Computed values

monoclinic SnSiO₄ (space group P2), N-for-O substitution (site 2 of 6), 8.33% N doping | PBE0@PBE (remark: doubtful) | calculated largest energy gap near the Fermi level 2.767 eV
(101̄0) rhombohedral NiPt surface (space group R3̄m), 6.3 Å thick | MEAM (force field) | E_surf 1.84 J m-2
tetragonal MoGeSi (space group I4mm) | r2SCAN+SOC | density of states within about 0.4 eV of the Fermi energy 0.131 states/eV per atom
(112̄0) rhombohedral Al₂PAs surface (space group R3m), 9.9 Å thick | PBEsol | calculated bandgap energy 0.76 eV
trigonal Ga₂SeS (space group P3m1), atomically thin sheet, 2L | PBE+D3(BJ) | calculated bandgap energy 1.68 eV
(100) tetragonal HfO₂ surface (space group P4₂/nmc), 5.3 Å thick | HSE06@PBE | calculated bandgap energy 4.20 eV [measured: bulk HfO2 (monoclinic, P21/c): band gap = 6.0 eV (approximate)]
In5AlN6 (space group P31m), (10-10) surface, 10.4 Å film | PBEsol | calculated minimum vertical band gap 0.626 eV
tetragonal Sr₄Al₂TaNbO₁₂ (space group I4/mmm) | SevenNet-0 (machine-learned potential) | incompressibility 166 GPa
(110) CsCl-type SiRu surface, 4.1 Å thick | PBE (remark: doubtful: it includes the strain energy of another functional's geometry) | E_surf 1.74 J m-2
tetragonal Bi₂O₂Se (space group I4/mmm), Hf-for-Bi substitution, substitution level 1/10 | PBE (remark: doubtful) | substitution energy -3.73 eV
GeSiC2 (space group P3m1) | BLYP | calculated largest energy gap near the Fermi level 1.885 eV | calculated electronic gap between occupied and empty levels 1.885 eV
Zr, slab model of the (101̄1) surface, thickness: approx. 10 Å | PBE | vacuum work function 3.84 eV
tetragonal Sc₂Hf₂CuAg₃ (space group I4mm) | PBEsol | density of states within about 0.4 eV of the Fermi energy 1.047 states/eV per atom | energy of mixing ΔE_mix (reference states: ScHfCu₂ and ScHfAg₂, both in space group P4/mmm) 14.65 meV/atom
Sn₂GeSe₆, atomically thin sheet | PBEsol | ionization potential 5.78 eV
hexagonal LiPd (space group P6̄m2) | PBE | calculated bandgap energy 0.00 eV
tetragonal LaOBiS₂, atomically thin sheet, 2L | PET-OMat-S+D3(BJ) (machine-learned potential) | energy of cleavage 0.65 J m-2
In4Sb2AsP (space group P-42m) | PBE | Γ-point frequency of the computational cell's topmost phonon branch 265.6 cm^-1 | energy of mixing ΔE_mix (reference states: In₄As₃P and In₄Sb₃P, both in space group P4̄3m) 12.03 meV/atom
orthorhombic Zn₂SiO₄ (space group Pbam) | PBE0 | calculated bandgap energy 5.04 eV [measured: Zn2SiO4 (willemite, R-3): band gap = 5.4 eV]
(112̄0) trigonal MgZn₃S₂Se₂ surface (space group P3m1), 9.8 Å thick | TPSS | EA 3.34 eV
Ba2Sb (space group I4/mmm), (100) surface, 10.6 Å film | PBE | density of states within about 0.2 eV of the Fermi energy 0.620 states/eV per atom
monoclinic Pb₆SSe₅ (space group C2/m) | MACE-MPA-0 (machine-learned potential) | lowest optical-branch frequency at the BZ center (negative for an imaginary mode) 26.35 cm^-1
SnGe (space group P3m1) | PBE | density of states within about 0.4 eV of the Fermi energy 0.140 states/eV per atom
triclinic YTaBr₇Cl (space group P1) | LDA | me* 1.43 m_0
InGaSb2 (space group P3m1), neutral Sb vacancy (site 1 of 6), 36-atom cell, from the pure elements | PBE (remark: doubtful: it includes the strain energy of another functional's geometry) | formation energy 1.26 eV